formula	symmetry	case	functional	remark	result	experiment
α-lead difluoride	-	-	PBE	-	direction-averaged hole mass m$_h$ (harmonic mean) 1.752 m_e	-
Sn$_3$N$_4$ (tritin tetranitride)	P31c	-	RPBE	doubtful	direction-averaged hole mass m$_h$ (harmonic mean) 1.489 m_e	-
ordered Sr$_{0.5}$Ca$_{0.5}$HfO$_3$	I$\bar{4}$2m	-3.6% biaxial strain in the (001) plane, other dimensions held	r2SCAN	doubtful	direction-averaged hole mass m$_h$ (harmonic mean) 0.832 m_e	-
NaTlCl$_3$	Fm$\bar{3}$m	-	PBEsol	-	direction-averaged hole mass m$_h$ (harmonic mean) 0.516 m_e	-
MgHgZnTe3	Imm2	+1% uniaxial strain along [010]	LDA	-	direction-averaged hole mass m$_h$ (harmonic mean) 0.148 m_e	-
ordered Mg$_2$Sn$_{0.5}$Si$_{0.5}$O$_4$	P3m1	+1.5% uniaxial strain along [0001]	LDA	-	direction-averaged hole mass m$_h$ (harmonic mean) 3.625 m_e; strain energy E$_s$ 2.149 meV atom⁻¹; tension-positive uniaxial stress 4.192 GPa	-
CaPbTe$_2$	P4/mmm	+1.6% biaxial strain in the (001) plane	PBE	-	direction-averaged hole mass m$_h$ (harmonic mean) 0.183 m_e; strain energy E$_s$ 5.110 meV atom⁻¹; mean in-plane stress σ$_∥$ (positive = tensile) 1.451 GPa	-
monoclinic hafnium dioxide	P2$_1$/c	-1% biaxial strain in the (100) plane	LDA (VWN)	doubtful	direction-averaged hole mass m$_h$ (harmonic mean) 2.608 m_e	-
33R-carborundum	R3m	+1.6% uniaxial strain along [0001], other dimensions held	r2SCAN	-	direction-averaged hole mass m$_h$ (harmonic mean) 0.673 m_e; strain energy E$_s$ 4.631 meV atom⁻¹; tension-positive uniaxial stress 8.858 GPa	unstrained SiC (phase not stated): hole mass = 1 m_e (mean value)
KSrCO3F	P-6m2	-	PBE	doubtful	direction-averaged hole mass m$_h$ (harmonic mean) 2.012 m_e	-
rock-salt GaN	Fm-3m	+1.6% uniaxial strain along [111]	r2SCAN	-	direction-averaged hole mass m$_h$ (harmonic mean) 0.644 m_e; strain energy E$_s$ 3.841 meV atom⁻¹; tension-positive uniaxial stress 8.219 GPa	unstrained GaN (phase not stated): hole mass = 0.6 m_e (4 K)
ordered NaTa$_{0.5}$Nb$_{0.5}$O$_3$	R$\bar{3}$	-	PBE	doubtful	direction-averaged hole mass m$_h$ (harmonic mean) 3.500 m_e	-
ordered Hg$_{0.5}$Zn$_{0.5}$SnO$_3$	R3	-1.2% biaxial strain in the (0001) plane	PBE	-	direction-averaged hole mass m$_h$ (harmonic mean) 2.282 m_e; strain energy E$_s$ 3.710 meV atom⁻¹; mean in-plane stress σ$_∥$ (positive = tensile) -3.647 GPa	-
ZrSiC$_2$	P6$_3$mc	-	PBE	-	direction-averaged hole mass m$_h$ (harmonic mean) 0.692 m_e	-
SnPtS$_4$	C2/m	-	PBE+D3(BJ)	doubtful	direction-averaged hole mass m$_h$ (harmonic mean) 0.590 m_e	-
cubic perovskite strontium tin oxide	-	-	TPSS	doubtful	direction-averaged hole mass m$_h$ (harmonic mean) 1.000 m_e	-
InGaO$_3$	R32	+1% biaxial strain in the (0001) plane	PBEsol	doubtful	direction-averaged hole mass m$_h$ (harmonic mean) 2.034 m_e	-
Ti$_2$SnO$_6$	C2	+2% biaxial strain in the (001) plane, other dimensions held	PBEsol	doubtful	direction-averaged hole mass m$_h$ (harmonic mean) 4.513 m_e	-
Cd2ZnTe3	Cm	+1% uniaxial strain along [001], other dimensions held	mBJ	-	direction-averaged hole mass m$_h$ (harmonic mean) 0.326 m_e	-
LuVS$_4$	I4$_1$/amd	-3% uniaxial strain along [110], other dimensions held	RPBE	-	direction-averaged hole mass m$_h$ (harmonic mean) 1.192 m_e	-
perovskite barium metastannate	-	-	GLLB-SC	doubtful	direction-averaged hole mass m$_h$ (harmonic mean) 1.259 m_e	-
β-zirconium chloronitride	-	-4.5% biaxial strain in the (0001) plane, other dimensions held	LDA	-	direction-averaged hole mass m$_h$ (harmonic mean) 0.616 m_e; strain energy E$_s$ 65.82 meV atom⁻¹; mean in-plane stress σ$_∥$ (positive = tensile) -15.73 GPa	-
Ge$_2$O$_3$H$_2$	R$\bar{3}$	+2.25% shear strain between [11-20] and [1-100]	rev-vdW-DF2	-	direction-averaged hole mass m$_h$ (harmonic mean) 2.688 m_e; strain energy E$_s$ 0.177 meV atom⁻¹; τ 0.172 GPa	-
ordered Ba$_{0.5}$Ca$_{0.5}$HfO$_3$	Fm$\bar{3}$m	-	LDA	-	direction-averaged hole mass m$_h$ (harmonic mean) 1.182 m_e	-